DFT results

| Formula | System | Theory | Remark | Initial-state O 1s core-level shift (CLS) from the mean O binding energy in the defect-free film [eV] | Initial-state O 1s core-level binding energy shift relative to the same atom in the defect-free structure [eV] |
|---|---|---|---|---|---|
| non-crystalline In–Ga–Zn oxide with [In]:[Ga]:[Zn] = 5:1:3 | O atom (bonded to 2 In and 2 Zn; 3.58 Å from the defect) at interstitial H (charge -1; as H on metal; nearest metals Zn at 1.7 Å, In at 1.7 Å, Zn at 2.5 Å, In at 3.1 Å and In at 3.3 Å) | r²SCAN | not checked against measurements; a learned potential made the glass; usually not the lowest form at this charge; without the cell's charged background, about 0.2 eV higher per unit of positive charge; with the core hole its sign may differ | -0.10 | -0.11 |
| non-crystalline In–Ga–Zn oxide with [In]:[Ga]:[Zn] = 2:1:1 | O atom (bonded to 2 In and 1 Ga; 2.68 Å from the defect) at interstitial H (charge -1; as a hydroxyl; nearest metals In at 2.5 Å, Zn at 2.5 Å, In at 2.6 Å, In at 2.6 Å and Zn at 2.7 Å) | r²SCAN | not checked against measurements; a learned potential made the glass; metals trap two of the electrons, and in HSE06 such forms are almost never as stable as charge +1; without the cell's charged background, about 0.2 eV higher per unit of positive charge; with the core hole its sign may differ | -0.12 | -0.11 |
| a-InGaZnO4 | O atom (bonded to 1 In and 2 Zn; 3.66 Å from the defect) at interstitial H (charge -1; as H on metal; nearest metals Zn at 1.8 Å, In at 2.0 Å, Ga at 2.8 Å, Ga at 3.1 Å and In at 3.2 Å) | r²SCAN | not checked against measurements; a learned potential made the glass; usually not the lowest form at this charge; without the cell's charged background, about 0.2 eV higher per unit of positive charge; with the core hole its sign may differ | -0.59 | 0.06 |
| amorphous In-Ga-Zn oxide (In:Ga:Zn = 4:2:3) | O atom (bonded to 4 In; 3.84 Å from the defect) at interstitial H (charge -1; as a hydroxyl; nearest metals Zn at 2.4 Å, In at 2.6 Å, In at 2.6 Å, In at 3.0 Å and In at 3.0 Å) | r²SCAN | not checked against measurements; a learned potential made the glass; it may ionize in a larger cell; metals trap two of the electrons, and in HSE06 such forms are almost never as stable as charge +1; includes a lasting rearrangement of the glass; without the cell's charged background, about 0.2 eV higher per unit of positive charge; with the core hole its sign may differ | -0.15 | -0.21 |
| amorphous In-Ga-Zn oxide (In:Ga:Zn = 2:2:1) | O atom (bonded to 4 In; 3.00 Å from the defect) at interstitial H (charge -1; as H on metal; nearest metals Ga at 1.6 Å, In at 2.7 Å, Zn at 2.8 Å, In at 3.1 Å and Ga at 3.5 Å) | r²SCAN | not checked against measurements; a learned potential made the glass; usually not the lowest form at this charge; includes a lasting rearrangement of the glass; without the cell's charged background, about 0.2 eV higher per unit of positive charge; with the core hole its sign may differ | 0.64 | -0.02 |
| non-crystalline In–Ga–Zn oxide with [In]:[Ga]:[Zn] = 1:2:1 | O atom (neighbours Ga at 1.81 Å (which has 4 O), In at 2.10 Å (5 O), In at 2.19 Å (6 O); 2.87 Å from the defect) at an O vacancy (charge +2; the missing O was bonded to 1 In, 1 Ga and 1 Zn; nearest metals Zn at 2.1 Å, Ga at 2.7 Å, In at 2.9 Å, Zn at 3.4 Å and Ga at 3.5 Å) | r²SCAN | not checked against measurements; a learned potential made the glass; includes a lasting rearrangement of the glass; without the cell's charged background, about 0.2 eV higher per unit of positive charge; with the core hole its sign may differ | 0.10 | 0.49 |
| amorphous In-Ga-Zn oxide (In:Ga:Zn = 1:3:2) | O atom (bonded to 3 Ga; to 2 Ga and 1 Zn without the defect; 1.64 Å from the defect) at an O vacancy (charge +2; the missing O was bonded to 3 Ga; nearest metals Ga at 1.7 Å, Ga at 1.9 Å, Zn at 3.1 Å, Zn at 3.3 Å and Ga at 3.4 Å) | r²SCAN | not checked against measurements; a learned potential made the glass; includes a lasting rearrangement of the glass; without the cell's charged background, about 0.2 eV higher per unit of positive charge; with the core hole its sign may differ | 0.43 | 0.58 |
| amorphous In-Ga oxide (In:Ga = 1:1) | O atom (bonded to 2 In and 1 Ga; 3.97 Å from the defect) at an O vacancy holding two H (charge +2; as one H on metal and a hydroxyl; the missing O was bonded to 2 In and 1 Ga; nearest metals Ga at 1.9 Å, In at 2.3 Å, In at 2.3 Å, Ga at 3.6 Å and In at 3.7 Å) | r²SCAN | not checked against measurements; a learned potential made the glass; without the cell's charged background, about 0.2 eV higher per unit of positive charge; with the core hole its sign may differ | -0.63 | 0.07 |
| non-crystalline In–Ga–Zn oxide with [In]:[Ga]:[Zn] = 3:1:2 | O atom (neighbours Zn at 1.84 Å (which has 4 O), In at 2.10 Å (5 O), In at 2.13 Å (5 O); 3.04 Å from the defect) at an O vacancy holding one H (charge +1; as H on metal; the missing O was bonded to 2 In and 2 Zn; nearest metals Zn at 1.9 Å, In at 2.1 Å, In at 2.9 Å, Zn at 3.1 Å and Ga at 3.1 Å) | r²SCAN | not checked against measurements; a learned potential made the glass; without the cell's charged background, about 0.2 eV higher per unit of positive charge; with the core hole its sign may differ | -0.57 | -0.45 |
| non-crystalline In–Ga–Zn oxide with [In]:[Ga]:[Zn] = 10:1:1 | O atom (bonded to 4 In; 2.89 Å from the defect) at an O vacancy holding two H (charge 0; as two H on metals; the missing O was bonded to 4 In; nearest metals In at 2.1 Å, In at 2.2 Å, In at 2.3 Å, In at 2.3 Å and In at 3.4 Å) | r²SCAN | not checked against measurements; a learned potential made the glass; with the core hole its sign may differ | 0.21 | 0.03 |
| non-crystalline In–Ga–Zn oxide with [In]:[Ga]:[Zn] = 5:1:6 | O atom (bonded to 1 In and 3 Zn; 3.05 Å from the defect) at interstitial H (charge +1; as a hydroxyl; nearest metals Zn at 2.5 Å, Zn at 2.6 Å, In at 2.7 Å, In at 3.0 Å and Zn at 3.3 Å) | r²SCAN | not checked against measurements; a learned potential made the glass; without the cell's charged background, about 0.2 eV higher per unit of positive charge; with the core hole its sign may differ | 0.06 | 0.08 |
| amorphous In-Zn oxide (In:Zn = 1:5) | O atom (bonded to 4 Zn; 2.49 Å from the defect) at interstitial H (charge -1; as H on metal; nearest metals Zn at 1.6 Å, Zn at 1.9 Å, Zn at 2.4 Å, Zn at 2.4 Å and Zn at 2.9 Å) | r²SCAN | not checked against measurements; a learned potential made the glass; usually not the lowest form at this charge; without the cell's charged background, about 0.2 eV higher per unit of positive charge; with the core hole its sign may differ | -0.57 | -0.01 |
| a-In2O3 | O atom (bonded to 3 In; 3.94 Å from the defect) at interstitial H (charge -1; as H on metal; nearest metals In at 1.9 Å, In at 2.0 Å, In at 2.9 Å, In at 3.1 Å and In at 3.1 Å) | r²SCAN | not checked against measurements; a learned potential made the glass; usually not the lowest form at this charge; without the cell's charged background, about 0.2 eV higher per unit of positive charge; with the core hole its sign may differ | 0.18 | 0.04 |
| amorphous oxide of In and Zn in the atomic ratio 1:2 | O atom (bonded to 1 In and 3 Zn; 3.88 Å from the defect) at an O vacancy (charge +2; the missing O was bonded to 3 In and 2 Zn; nearest metals Zn at 2.2 Å, In at 2.4 Å, In at 2.4 Å, Zn at 2.4 Å and In at 2.6 Å) | r²SCAN | not checked against measurements; a learned potential made the glass; without the cell's charged background, about 0.2 eV higher per unit of positive charge; with the core hole its sign may differ | 0.57 | 0.11 |
| non-crystalline In–Ga–Zn oxide with [In]:[Ga]:[Zn] = 1:1:4 | O atom (bonded to 1 In and 3 Zn; 3.00 Å from the defect) at interstitial H (charge -1; as H on metal; nearest metals Zn at 1.7 Å, In at 1.8 Å, Zn at 2.6 Å, Ga at 3.2 Å and Zn at 3.2 Å) | r²SCAN | not checked against measurements; a learned potential made the glass; usually not the lowest form at this charge; without the cell's charged background, about 0.2 eV higher per unit of positive charge; with the core hole its sign may differ | -0.23 | 0.16 |
| non-crystalline In–Ga–Zn oxide with [In]:[Ga]:[Zn] = 3:1:1 | O atom (bonded to 3 In; 1.73 Å from the defect) at interstitial H (charge +1; as a hydroxyl; nearest metals Zn at 2.4 Å, In at 2.6 Å, Ga at 2.7 Å, In at 3.1 Å and In at 3.1 Å) | r²SCAN | not checked against measurements; a learned potential made the glass; without the cell's charged background, about 0.2 eV higher per unit of positive charge; with the core hole its sign may differ | 0.04 | 0.14 |
| amorphous Ga-Zn oxide (Ga:Zn = 1:1) | O atom (bonded to 1 Ga and 3 Zn; 2.90 Å from the defect) at an O vacancy holding one H (charge +1; as H on metal; the missing O was bonded to 2 Ga and 2 Zn; nearest metals Ga at 1.8 Å, Zn at 2.0 Å, Ga at 2.5 Å, Zn at 2.7 Å and Zn at 2.9 Å) | r²SCAN | not checked against measurements; a learned potential made the glass; without the cell's charged background, about 0.2 eV higher per unit of positive charge; with the core hole its sign may differ | 0.32 | 0.12 |
| amorphous In-Zn oxide (In:Zn = 1:3) | O atom (bonded to 1 In and 3 Zn; 3.20 Å from the defect) at interstitial H (charge -1; as a hydroxyl; nearest metals Zn at 2.2 Å, In at 2.4 Å, Zn at 2.5 Å, In at 2.6 Å and Zn at 2.6 Å) | r²SCAN | not checked against measurements; a learned potential made the glass; it may ionize in a larger cell; metals trap two of the electrons, and in HSE06 such forms are almost never as stable as charge +1; includes a lasting rearrangement of the glass; without the cell's charged background, about 0.2 eV higher per unit of positive charge; with the core hole its sign may differ | 0.10 | 0.03 |
| amorphous Ga-Zn oxide (Ga:Zn = 1:5) | O atom (bonded to 2 Ga and 2 Zn; 3.59 Å from the defect) at interstitial H (charge +1; as a hydroxyl; nearest metals Zn at 2.6 Å, Zn at 2.7 Å, Zn at 2.8 Å, Zn at 3.0 Å and Zn at 3.0 Å) | r²SCAN | not checked against measurements; a learned potential made the glass; includes a lasting rearrangement of the glass; without the cell's charged background, about 0.2 eV higher per unit of positive charge; with the core hole its sign may differ | 1.09 | -0.05 |